Hf4CN (space group I41md) / r²SCAN+rVV10, for the best-conducting or the mean polarisation (remark: above a zero of ε1 at 1.18 eV that is too damped to count) / energy of the lowest-lying plasmon mode for the most conducting or the mean polarization: 18.10 eV